Crystal; System; Theory; Remark; Result
aqueous equilibrium [MoO(OH)3(H2O)] + NO3⁻ + H⁺ ⇌ [MoO(NO3)(OH)2(H2O)2]; ligand, in any protonation state: nitrate; ωB97M-V/SMD//B3LYP-D4 with 12 explicit outer waters; not checked against measurements, and ωB97M-V/SMD's mean absolute error on binding constants is 2.5 log units; "log10 of the equilibrium constant at 25 °C 0.5; standard Gibbs energy of reaction at 25 °C -2.9 kJ/mol"
[Mo(OH)4(H2O)2](aq) + C4H6O6 ⇌ [Mo(C4H3O6)(OH)(H2O)2](aq) + 3 H2O; ligand, in any protonation state: L-tartrate; PBE0-D3(BJ)/SMD//B3LYP-D4 with 12 explicit outer waters; not checked against measurements, and ωB97M-V/SMD's mean absolute error on binding constants is 2.5 log units; log10 of the equilibrium constant at 25 °C 11.3
conversion of [TiO(C3H2O4)(OH)2]²⁻ and C3H4O4 to [Ti(C3H2O4)2(OH)2]²⁻ and H2O in the aqueous phase; ligand, in any protonation state: malonate; PBE0-D3(BJ)/SMD//B3LYP-D4 with no outer waters; not checked against measurements, and ωB97M-V/SMD's mean absolute error on binding constants is 9.3 log units; log10 of the equilibrium constant at 25 °C 13.6
reaction [TeO(OH)2(H2O)] + H4SiO4 ⇌ [Te(H3SiO4)(OH)3] + H2O in aqueous solution; ligand, in any protonation state: silicate; ωB97M-V/SMD//B3LYP-D4 with no outer waters; not checked against measurements, and ωB97M-V/SMD's mean absolute error on binding constants is 9.3 log units; "log10 of the equilibrium constant at 25 °C 0.7; standard Gibbs energy of reaction at 25 °C -4.0 kJ/mol"
[Hf(OH)4(H2O)2](aq) + C6H9N3O2 ⇌ [Hf(C6H8N3O2)(OH)3(H2O)](aq) + 2 H2O; ligand, in any protonation state: L-histidinate; r²SCAN-D4/SMD//B3LYP-D4 with 12 explicit outer waters; not checked against measurements, and ωB97M-V/SMD's mean absolute error on binding constants is 2.5 log units; log10 of the equilibrium constant at 25 °C 1.9
[Zr(OH)4(H2O)2](aq) + C5H9NO2 ⇌ [Zr(C5H8NO2)(OH)3(H2O)](aq) + 2 H2O; ligand, in any protonation state: L-prolinate; PBE0-D3(BJ)/SMD//B3LYP-D4 with no outer waters; not checked against measurements, and ωB97M-V/SMD's mean absolute error on binding constants is 9.3 log units; log10 of the equilibrium constant at 25 °C 5.1
aqueous reaction [Sb(OH)6]⁻ + C4H6O6 → [Sb(C4H4O6)(OH)4]⁻ + 2 H2O; ligand, in any protonation state: L-tartrate; LC-ωPBE-D3(BJ)/SMD//B3LYP-D4 with no outer waters; not checked against measurements, and ωB97M-V/SMD's mean absolute error on binding constants is 9.3 log units; log10 of the equilibrium constant at 25 °C 10.2
[Zr(OH)4(H2O)2](aq) + C5H2F6O2 ⇌ [Zr(C5HF6O2)(OH)3(H2O)](aq) + 2 H2O; ligand, in any protonation state: hexafluoroacetylacetonate; r²SCAN-D4/SMD//B3LYP-D4 with no outer waters; not checked against measurements, and ωB97M-V/SMD's mean absolute error on binding constants is 9.3 log units; log10 of the equilibrium constant at 25 °C 10.8
the aqueous equilibrium [Hf(OH)4(H2O)2] + C7H6O2 ⇌ [Hf(C7H5O2)(OH)3(H2O)2] + H2O; ligand, in any protonation state: benzoate; LC-ωPBE-D3(BJ)/SMD//B3LYP-D4 with no outer waters; not checked against measurements, and ωB97M-V/SMD's mean absolute error on binding constants is 9.3 log units; log10 of the equilibrium constant at 25 °C 4.1
substitution step from [Ge(H3SiO4)(OH)4]⁻ to [Ge(H3SiO4)2(OH)3]⁻ in water (H4SiO4 consumed, H2O released); ligand, in any protonation state: silicate; ωB97M-V/C-PCM//B3LYP-D4 with no outer waters; not checked against measurements, and ωB97M-V/SMD's mean absolute error on binding constants is 9.3 log units; log10 of the equilibrium constant at 25 °C 1.6
aqueous reaction [TaO(OH)4(H2O)]⁻ + C2H5NO2 → [TaO(C2H4NO2)(OH)3]⁻ + 2 H2O; ligand, in any protonation state: acetohydroxamate; DLPNO-CCSD(T)/CBS//B3LYP-D4 plus ωB97M-V/SMD solvation with no outer waters; not checked against measurements, and ωB97M-V/SMD's mean absolute error on binding constants is 9.3 log units; log10 of the equilibrium constant at 25 °C 9.7
reaction [Zr(C2H3O2)(OH)(H2O)5]²⁺ + C2H4O2 ⇌ [Zr(C2H3O2)2(H2O)4]²⁺ + 2 H2O in aqueous solution; ligand, in any protonation state: acetate; LC-ωPBE-D3(BJ)/SMD//B3LYP-D4 with no outer waters; not checked against measurements, and ωB97M-V/SMD's mean absolute error on binding constants is 9.3 log units; log10 of the equilibrium constant at 25 °C 2.8